At the rev-vdW-DF2 level, 1T-chromium diselenide shows a length of lattice vector a of 3.487 angstrom, a lattice constant c of 5.633 angstrom, a ρ_calc of 5.876 g/cm3, a mean nearest-neighbour (NN) spacing of 2.479 angstrom and a mean Cr–neighbor distance (6 nearest neighbors) of 2.479 angstrom. Experiment gives CrSe2 (P-3m1) a = 3.399, c = 5.915 Å (octahedral coordination).
At the DFT-r2SCAN level, SrAuAs (space group P63/mmc) shows a length of lattice vector a of 4.489 angstrom, a lattice constant c of 8.522 angstrom, a ρ_calc of 8.028 g/cm3, a mean nearest-neighbour (NN) spacing of 2.846 angstrom and a smallest interatomic separation of 2.592 angstrom.
At the DFT-r2SCAN level, In2O4Pb (space group No. 12) shows a length of lattice vector a of 6.472 angstrom, a unit cell dimension b of 3.737 angstrom, a lattice constant c of 9.589 angstrom, a ρ_calc of 7.359 g/cm3, a mean nearest-neighbour (NN) spacing of 2.130 angstrom and a mean Pb–neighbor distance (6 nearest neighbors) of 2.543 angstrom.
According to DFT-r2SCAN, BaPdTe (space group No. 109) has a length of lattice vector a of 4.660 angstrom, a lattice constant c of 16.36 angstrom, a ρ_calc of 6.944 g/cm3, a mean nearest-neighbour (NN) spacing of 2.988 angstrom and a smallest interatomic separation of 2.701 angstrom.
According to DFT-r2SCAN, Cd_Ta in trirutile-type nickel tantalate (1-in-8 replacement) has a length of lattice vector a of 4.705 angstrom, a lattice constant c of 9.107 angstrom, a mean dopant-site bond length (CN = 6) of 2.212 angstrom and a relative change in mean atomic volume of -0.730 %.
According to DFT-HSE06, Cs2F5In (space group No. 123) has a length of lattice vector a of 6.777 angstrom and a lattice constant c of 4.260 angstrom.
According to DFT-r2SCAN, Ba_Cs in Br2Cs2I4Ta (space group No. 12) (1-in-8 replacement) has a length of lattice vector a of 10.67 angstrom, a unit cell dimension b of 11.82 angstrom, a lattice constant c of 7.926 angstrom and a relative change in mean atomic volume of -1.615 %.
According to DFT-r2SCAN, Si2TaZr2 (space group No. 127) has a length of lattice vector a of 6.859 angstrom, a lattice constant c of 3.747 angstrom, a ρ_calc of 7.906 g/cm3, a mean nearest-neighbour (NN) spacing of 2.592 angstrom and a mean Ta–neighbor distance (4 nearest neighbors) of 2.710 angstrom.